HSEsol predicts that dmitryivanovite (monocalcium aluminate) has a net magnetic moment μ of 0.00 μ_B/atom.

r²SCAN+rVV10 gives a (101) slab of LaPdBi2 in P4/nmm a work function Φ of 4.30 eV.

DFT (r2SCAN) gives RuNb7Si8O32 in I-42m a G of 89 GPa and a Young's modulus (Y) of 235 GPa.

DFT (r2SCAN) predicts that Li3LaPt2 in P6/mmm has a compression modulus of 67 GPa.

r²SCAN+rVV10 gives AgMg2GaTe4 in I-42m a net magnetic moment μ of 0.00 μ_B/atom.

DFT (r2SCAN) gives a Cl interstitial defect in Ta3W in Immm (remark: sensitive to the k-mesh) an interstitial chlorine binding energy of -2.56 eV.

DFT (r2SCAN) predicts that Y2ZnSi3 in Imm2 has a G of 65 GPa and a Young's modulus (Y) of 159 GPa.

hybrid DFT (HSE06) gives Ca14CdZnO16 in P4mm a computed band gap Eg of 4.48 eV.

r²SCAN+rVV10 gives the (130) surface of Y6GaS4 in Cmcm a surface energy per unit area of 1.02 J/m^2.

r²SCAN+U (on a learned potential's structures, which DFT didn't relax again where its forces were small, with any size correction from that potential's own relaxations) gives FeSn(BO3)2 in R-3 a 3D migration barrier of interstitial H of 0.866 eV.

RPBE predicts that a (001) slab of ZrInAl in I41/amd has a N adsorption energy (RPBE) of -0.46 eV.

r²SCAN, for its lowest face predicts that AlB2-type chromium diboride has a surface energy γ of 2.14 J/m^2 and a work function Φ of 4.94 eV. In the lab, CrB2 (P6/mmm) shows a work function of 3.18 eV (extrapolated to 0 K from linear high-temperature dependence).